Calculated properties

1. SrNiSi (P4/nmm): r²SCAN minimum over directions of the r2SCAN phonon-limited resistivity ρ at 300 K 22.23 μΩ cm, r2SCAN electrical resistivity anisotropy ratio (max/min) 1.49, Ziman resistivity ρ_e-ph at T = 77 K (r²SCAN) 4.42 μΩ cm, r2SCAN phonon-limited TCR at 300 K 0.36 % per K, Drude relaxation time at 300 K (r2SCAN) 11.5 fs, ħω_p (r²SCAN) 4.13 eV
2. calcium ruthenium arsenide (CaRu₂As₂) (I4/mmm): r²SCAN minimum over directions of the r2SCAN phonon-limited resistivity ρ at 300 K 15.91 μΩ cm
3. Li-Y-Zn compound LiYZn₄ (Cmmm): r²SCAN minimum over directions of the r2SCAN phonon-limited resistivity ρ at 300 K 20.28 μΩ cm, r2SCAN electrical resistivity anisotropy ratio (max/min) 1.87, Ziman resistivity ρ_e-ph at T = 77 K (r²SCAN) 5.33 μΩ cm, r2SCAN phonon-limited TCR at 300 K 0.353 % per K, Drude relaxation time at 300 K (r2SCAN) 7.8 fs, ħω_p (r²SCAN) 4.77 eV
4. AuCu3-type MgPd₃: r²SCAN minimum over directions of the r2SCAN phonon-limited resistivity ρ at 300 K 8.10 μΩ cm, r2SCAN electrical resistivity anisotropy ratio (max/min) 1, Ziman resistivity ρ_e-ph at T = 77 K (r²SCAN) 1.47 μΩ cm, r2SCAN phonon-limited TCR at 300 K 0.35 % per K, Drude relaxation time at 300 K (r2SCAN) 16.3 fs, ħω_p (r²SCAN) 6.08 eV
5. ScCd3 (P63/mmc): r²SCAN minimum over directions of the r2SCAN phonon-limited resistivity ρ at 300 K 18.70 μΩ cm, r2SCAN electrical resistivity anisotropy ratio (max/min) 1.02, Ziman resistivity ρ_e-ph at T = 77 K (r²SCAN) 3.53 μΩ cm, r2SCAN phonon-limited TCR at 300 K 0.351 % per K, Drude relaxation time at 300 K (r2SCAN) 13.0 fs, ħω_p (r²SCAN) 4.47 eV
6. CaF2-type PtGa₂: r²SCAN minimum over directions of the r2SCAN phonon-limited resistivity ρ at 300 K 10.87 μΩ cm, r2SCAN electrical resistivity anisotropy ratio (max/min) 1, Ziman resistivity ρ_e-ph at T = 77 K (r²SCAN) 2.21 μΩ cm, r2SCAN phonon-limited TCR at 300 K 0.35 % per K, Drude relaxation time at 300 K (r2SCAN) 6.3 fs, ħω_p (r²SCAN) 8.47 eV
7. lithium platinum hydride (LiPtH₂) (R3̄m): r²SCAN minimum over directions of the r2SCAN phonon-limited resistivity ρ at 300 K 2.99 μΩ cm, r2SCAN electrical resistivity anisotropy ratio (max/min) 182.90, Ziman resistivity ρ_e-ph at T = 77 K (r²SCAN) 0.80 μΩ cm, r2SCAN phonon-limited TCR at 300 K 0.36 % per K, Drude relaxation time at 300 K (r2SCAN) 34.7 fs, ħω_p (r²SCAN) 5.61 eV
8. thorium beryllium silicide (ThBeSi) (P6₃/mmc): r²SCAN minimum over directions of the r2SCAN phonon-limited resistivity ρ at 300 K 10.82 μΩ cm, r2SCAN electrical resistivity anisotropy ratio (max/min) 1.42, Ziman resistivity ρ_e-ph at T = 77 K (r²SCAN) 1.41 μΩ cm, r2SCAN phonon-limited TCR at 300 K 0.41 % per K, Drude scattering time τ at 300 K 40.1 fs, ħω_p (r²SCAN) 3.19 eV
9. calcium rhodium nitride (CaRhN) (P4₂/mmc): r²SCAN minimum over directions of the r2SCAN phonon-limited resistivity ρ at 300 K 8.39 μΩ cm, r2SCAN electrical resistivity anisotropy ratio (max/min) 5.68, Ziman resistivity ρ_e-ph at T = 77 K (r²SCAN) 1.86 μΩ cm, temperature coefficient of resistivity (TCR) due to electron-phonon scattering at 300 K 0.401 % per K, Drude relaxation time at 300 K (r2SCAN) 14.4 fs, ħω_p (r²SCAN) 5.42 eV
10. Lu2PS (R-3m): r²SCAN minimum over directions of the r2SCAN phonon-limited resistivity ρ at 300 K 13.24 μΩ cm, r2SCAN electrical resistivity anisotropy ratio (max/min) 1.16, Ziman resistivity ρ_e-ph at T = 77 K (r²SCAN) 2.21 μΩ cm, r2SCAN phonon-limited TCR at 300 K 0.368 % per K, Drude relaxation time at 300 K (r2SCAN) 11.4 fs, ħω_p (r²SCAN) 5.56 eV
11. La₂C₂I (C2/c): r²SCAN minimum over directions of the r2SCAN phonon-limited resistivity ρ at 300 K 32.60 μΩ cm, r2SCAN electrical resistivity anisotropy ratio (max/min) 76.60, Ziman resistivity ρ_e-ph at T = 77 K (r²SCAN) 13.88 μΩ cm, r2SCAN phonon-limited TCR at 300 K 0.379 % per K, Drude relaxation time at 300 K (r2SCAN) 8.7 fs, ħω_p (r²SCAN) 2.65 eV
12. Sc₂NS (P6₃/mmc): r²SCAN minimum over directions of the r2SCAN phonon-limited resistivity ρ at 300 K 19.27 μΩ cm
13. half-Heusler MgCuSn: r²SCAN minimum over directions of the r2SCAN phonon-limited resistivity ρ at 300 K 5.81 μΩ cm
14. magnesium rhodium silicide (MgRh₂Si) (Fm3̄m): r²SCAN minimum over directions of the r2SCAN phonon-limited resistivity ρ at 300 K 6.51 μΩ cm, r2SCAN electrical resistivity anisotropy ratio (max/min) 1, Ziman resistivity ρ_e-ph at T = 77 K (r²SCAN) 0.81 μΩ cm, r2SCAN phonon-limited TCR at 300 K 0.38 % per K, Drude relaxation time at 300 K (r2SCAN) 34.6 fs, ħω_p (r²SCAN) 4.66 eV
15. YThB₂N₂ (Amm2): r²SCAN minimum over directions of the r2SCAN phonon-limited resistivity ρ at 300 K 6.88 μΩ cm, r2SCAN electrical resistivity anisotropy ratio (max/min) 15.97, Ziman resistivity ρ_e-ph at T = 77 K (r²SCAN) 0.65 μΩ cm, temperature coefficient of resistivity (TCR) due to electron-phonon scattering at 300 K 0.51 % per K, Drude relaxation time at 300 K (r2SCAN) 18.2 fs, ħω_p (r²SCAN) 4.86 eV
16. Zr3CN2 (P-3m1): r²SCAN minimum over directions of the r2SCAN phonon-limited resistivity ρ at 300 K 15.77 μΩ cm
17. ScTi₂B₄C (R3̄m): r²SCAN minimum over directions of the r2SCAN phonon-limited resistivity ρ at 300 K 9.04 μΩ cm, r2SCAN electrical resistivity anisotropy ratio (max/min) 1.28, Ziman resistivity ρ_e-ph at T = 77 K (r²SCAN) 0.23 μΩ cm, r2SCAN phonon-limited TCR at 300 K 0.562 % per K, Drude relaxation time at 300 K (r2SCAN) 27.2 fs, ħω_p (r²SCAN) 4.29 eV
18. magnesium nickel zinc silicide (MgNiZnSi) (P6₃mc): r²SCAN minimum over directions of the r2SCAN phonon-limited resistivity ρ at 300 K 9.74 μΩ cm, r2SCAN electrical resistivity anisotropy ratio (max/min) 4.02, ρ_ph(77 K) from Ziman's resistivity formula 1.63 μΩ cm, r2SCAN phonon-limited TCR at 300 K 0.384 % per K, Drude relaxation time at 300 K (r2SCAN) 12.9 fs, ħω_p (r²SCAN) 5.40 eV
19. La₃P₂I (Immm): r²SCAN minimum over directions of the r2SCAN phonon-limited resistivity ρ at 300 K 23.12 μΩ cm, r2SCAN electrical resistivity anisotropy ratio (max/min) 1.58, Ziman resistivity ρ_e-ph at T = 77 K (r²SCAN) 4.84 μΩ cm, r2SCAN phonon-limited TCR at 300 K 0.35 % per K, Drude relaxation time at 300 K (r2SCAN) 11.9 fs, ħω_p (r²SCAN) 3.93 eV
20. potassium rhodium antimonide (KRh₂Sb₂) (I4/mmm): r²SCAN minimum over directions of the r2SCAN phonon-limited resistivity ρ at 300 K 23.94 μΩ cm, r2SCAN electrical resistivity anisotropy ratio (max/min) 4.19, Ziman resistivity ρ_e-ph at T = 77 K (r²SCAN) 6.37 μΩ cm, r2SCAN phonon-limited TCR at 300 K 0.348 % per K, Drude relaxation time at 300 K (r2SCAN) 14.7 fs, ħω_p (r²SCAN) 3.22 eV
21. ScTi₃CN₃ (Pm3̄m): r²SCAN minimum over directions of the r2SCAN phonon-limited resistivity ρ at 300 K 16.21 μΩ cm, r2SCAN electrical resistivity anisotropy ratio (max/min) 1, Ziman resistivity ρ_e-ph at T = 77 K (r²SCAN) 0.82 μΩ cm, temperature coefficient of resistivity (TCR) due to electron-phonon scattering at 300 K 0.48 % per K, Drude relaxation time at 300 K (r2SCAN) 9.5 fs, ħω_p (r²SCAN) 5.64 eV
22. nickel ruthenium beryllium silicide (NiRuBeSi) (F4̄3m): r²SCAN minimum over directions of the r2SCAN phonon-limited resistivity ρ at 300 K 12.35 μΩ cm, r2SCAN electrical resistivity anisotropy ratio (max/min) 1, Ziman resistivity ρ_e-ph at T = 77 K (r²SCAN) 1.38 μΩ cm, temperature coefficient of resistivity (TCR) due to electron-phonon scattering at 300 K 0.40 % per K, Drude relaxation time at 300 K (r2SCAN) 14.5 fs, ħω_p (r²SCAN) 5.23 eV
23. LiCaGa3 (R-3m): r²SCAN minimum over directions of the r2SCAN phonon-limited resistivity ρ at 300 K 53.23 μΩ cm, r2SCAN electrical resistivity anisotropy ratio (max/min) 1.42, Ziman resistivity ρ_e-ph at T = 77 K (r²SCAN) 9.42 μΩ cm, r2SCAN phonon-limited TCR at 300 K 0.362 % per K, Drude relaxation time at 300 K (r2SCAN) 21.5 fs, ħω_p (r²SCAN) 1.96 eV
24. nickel copper aluminum silicide (NiCuAl₂Si₂) (R3m): r²SCAN minimum over directions of the r2SCAN phonon-limited resistivity ρ at 300 K 5.40 μΩ cm, r2SCAN electrical resistivity anisotropy ratio (max/min) 1.1, Ziman resistivity ρ_e-ph at T = 77 K (r²SCAN) 0.44 μΩ cm, r2SCAN phonon-limited TCR at 300 K 0.42 % per K, Drude relaxation time at 300 K (r2SCAN) 25.0 fs, ħω_p (r²SCAN) 5.93 eV
25. holmium nickel phosphide (HoNiP₂) (I4̄m2): r²SCAN minimum over directions of the r2SCAN phonon-limited resistivity ρ at 300 K 19.66 μΩ cm
26. LuThAsS (R3m): r²SCAN minimum over directions of the r2SCAN phonon-limited resistivity ρ at 300 K 38.30 μΩ cm, r2SCAN electrical resistivity anisotropy ratio (max/min) 1.37, Ziman resistivity ρ_e-ph at T = 77 K (r²SCAN) 8.43 μΩ cm, r2SCAN phonon-limited TCR at 300 K 0.35 % per K, Drude relaxation time at 300 K (r2SCAN) 6.7 fs, ħω_p (r²SCAN) 4.16 eV
27. ThIrSn (P-62m): r²SCAN minimum over directions of the r2SCAN phonon-limited resistivity ρ at 300 K 25.93 μΩ cm, r2SCAN electrical resistivity anisotropy ratio (max/min) 2.71, Ziman resistivity ρ_e-ph at T = 77 K (r²SCAN) 9.67 μΩ cm, r2SCAN phonon-limited TCR at 300 K 0.34 % per K, Drude relaxation time at 300 K (r2SCAN) 18.9 fs, ħω_p (r²SCAN) 2.40 eV
28. Th₂PPo (R3̄m): r²SCAN minimum over directions of the r2SCAN phonon-limited resistivity ρ at 300 K 23.24 μΩ cm, r2SCAN electrical resistivity anisotropy ratio (max/min) 14.17, Ziman resistivity ρ_e-ph at T = 77 K (r²SCAN) 7.12 μΩ cm, r2SCAN phonon-limited TCR at 300 K 0.35 % per K, Drude scattering time τ at 300 K 11.1 fs, ħω_p (r²SCAN) 3.63 eV
29. lanthanum magnesium silicide (LaMg₂Si₂) (P4/mmm): r²SCAN minimum over directions of the r2SCAN phonon-limited resistivity ρ at 300 K 17.42 μΩ cm, r2SCAN electrical resistivity anisotropy ratio (max/min) 2.05, Ziman resistivity ρ_e-ph at T = 77 K (r²SCAN) 2.69 μΩ cm, r2SCAN phonon-limited TCR at 300 K 0.38 % per K, Drude relaxation time at 300 K (r2SCAN) 15.6 fs, ħω_p (r²SCAN) 3.86 eV
30. calcium zinc silicide (CaZnSi) (P6̄m2): r²SCAN minimum over directions of the r2SCAN phonon-limited resistivity ρ at 300 K 29.04 μΩ cm, r2SCAN electrical resistivity anisotropy ratio (max/min) 1.64, Ziman resistivity ρ_e-ph at T = 77 K (r²SCAN) 4.57 μΩ cm, r2SCAN phonon-limited TCR at 300 K 0.38 % per K, Drude relaxation time at 300 K (r2SCAN) 10.9 fs, ħω_p (r²SCAN) 3.67 eV
31. YCuSi (P63/mmc): r²SCAN minimum over directions of the r2SCAN phonon-limited resistivity ρ at 300 K 36.46 μΩ cm, r2SCAN electrical resistivity anisotropy ratio (max/min) 2.54, Ziman resistivity ρ_e-ph at T = 77 K (r²SCAN) 6.20 μΩ cm, r2SCAN phonon-limited TCR at 300 K 0.37 % per K, Drude relaxation time at 300 K (r2SCAN) 13.3 fs, ħω_p (r²SCAN) 2.84 eV
32. Zr-Re compound Zr₄Re₃ (P6/mmm): r²SCAN minimum over directions of the r2SCAN phonon-limited resistivity ρ at 300 K 30.60 μΩ cm